First-principles data

RPBE predicts that tetragonal ruthenium cobalt silicide RuCo₂Si₆ [#139] has a density of states within about 0.2 eV of the Fermi level of 0.425 states/eV per atom.
PET-OMat-S+D3(BJ) (machine-learned potential) gives trigonal InGa₃TeSe₃ [#156] a bulk modulus of 28 GPa.
HSE06 gives cubic Ag2O [Pn-3m] a calculated smallest direct gap of 1.199 eV. In experiments on it, the band gap is 1.2 eV (approximate value).
revPBE gives rhombohedral bismuth iron aluminum oxide BiFe₂AlO₆ [#146] (-2.4% biaxial strain in the (0001) plane) a hole mass (harmonic mean over directions) of 1.742 m_e and a largest spin moment on one atom of 3.814 μB.